Simulation summary

formula & space group & system & theory & remark & result & experiment \\
\hline
Al2In5Sb7 & Cm, monoclinic & substitutional boron impurity at the aluminum site (site 1 of 2), 1 of 6 replaced & r²SCAN+D3(BJ) & - & theoretical gap between filled and empty levels 0.143 eV & - \\
Ba2Cu2O3 & C2/m & (100) surface, 6.5 Å film & r²SCAN+D4 & - & electron affinity 1.40 eV & - \\
In5N2As2Sb & R3m & (11-20) surface, 8.0 Å film & HSE06 hybrid DFT & - & electron affinity 4.41 eV & - \\
Nb2Mo3 & P4/mmm & neutral Mo vacancy (site 2 of 4), 40-atom cell & r2SCAN meta-GGA & - & mean outward shift of the defect site's first shell of neighbours -0.019 Å; largest shift of a host atom 0.023 Å & - \\
Sr3MgIn & Cmcm & (010) surface, 11.0 Å film & optPBE-vdW & doubtful: it includes the strain energy of another functional's geometry & surface energy 0.38 J/m² & - \\
CaH4SeO6 & C2/c, monoclinic & - & RS-DDH & - & theoretical widest gap near the Fermi level 8.163 eV; theoretical gap between filled and empty levels 8.163 eV & - \\
Al3RaBa2Si3H3 & R3, rhombohedral & - & HSE06+BSE & - & median energy of the optical transitions 2.959 eV & - \\
L12 SnPt3 & - & (311) surface plane, 3.6 Å thick layer & vdW-DF2 & - & density of states within about 0.2 eV of the Fermi level 0.887 states/eV per atom & - \\
Nb3ZrC3 & R3m, rhombohedral & neutral missing zirconium atom, simulation box of 28 atoms & r2SCAN meta-GGA & - & density of states within about 0.4 eV of the Fermi level 0.503 states/eV per atom & - \\
SnHfO4 & I-4m2, tetragonal & neutral missing tin atom, simulation box of 30 atoms & DFT-LDA & - & net spin moment of the cell 4.002 μB; largest spin moment on one atom 0.413 μB & - \\
Au2Nb3Ta & Imma, orthorhombic & - & PET-MAD-S 1.6 (machine-learned potential) & - & formation energy -0.13 eV per atom & - \\
B2 nickel monoaluminide & - & substitutional iridium impurity at the nickel site, 1 of 16 replaced & SOGGA & - & density of states within about 0.4 eV of the Fermi level 0.437 states/eV per atom & - \\
Zn3Cd2STe4 & R3m, rhombohedral & - & PET-OMAD-S (machine-learned potential) & - & volume 28.6 Å³ per atom & - \\
NaInGe & F-43m & - & r²SCAN-L & - & density of states within about 0.4 eV of the Fermi level 0.075 states/eV per atom & - \\
AlSc4YN6 & P3m1, trigonal & neutral yttrium on the aluminum site, supercell size: 48 atoms, reference: pure elements & DFT (PBEsol) & - & formation energy -0.21 eV & - \\
1T-hafnium(IV) sulfide & P-3m1, trigonal & substitutional gadolinium impurity at the hafnium site, 1 of 9 replaced & rVV10 & - & theoretical widest gap near the Fermi level 1.031 eV; theoretical gap between filled and empty levels 0.000 eV & undoped HfS2 (P-3m1): band gap 1.96 eV \\
TiPt3Si6 & P3m1 & (11-20) surface, 7.6 Å film & r²SCAN+SOC & - & density of states within about 0.2 eV of the Fermi level 0.411 states/eV per atom & - \\
Ga4Zn2ZrHf & I4/mmm, tetragonal & - & DFT (PBEsol) & - & theoretical band gap 0.00 eV & - \\
Bi8Ni3Y4 & P-4m2, tetragonal & neutral nickel self-interstitial, supercell size: 30 atoms, reference: pure elements & optB86b-vdW & doubtful: it includes the strain energy of another functional's geometry & formation energy -0.21 eV & - \\
CoNi2 & C2/c & (110) surface, 10.6 Å film & r2SCAN meta-GGA & - & magnetic moment 1.15 μB per atom & - \\
CsPtF6 & R-3m & - & r2SCAN meta-GGA & - & lattice constant a 7.994 Å; lattice constant c 7.940 Å; density 5.011 g/cm³; mean distance to the nearest neighbour 2.047 Å; shortest distance between two atoms 1.899 Å & - \\
Pb3SrNaB3N6 & R-3m, rhombohedral & - & WC & doubtful: it includes the strain energy of another functional's geometry & energy of mixing from NaSr4B3N6 and NaPb4B3N6 in the Im-3m structure -6.429 meV/atom & - \\
MoV2Ge6 & C222, orthorhombic & neutral missing vanadium atom, simulation box of 36 atoms & r2SCAN meta-GGA & - & mean outward shift of the defect site's first shell of neighbours -0.043 Å; largest shift of a host atom 0.119 Å & - \\
NiMg5O6 & C2/m, monoclinic & - & PBEsol+SOC & - & largest spin moment on one atom 1.520 μB; largest orbital moment on one atom, in size 0.132 μB & - \\